First-principles data

Within AM05+U, CdZn2S3 (I-4m2, tetragonal) is found to have an average electron effective mass of 0.17 m0.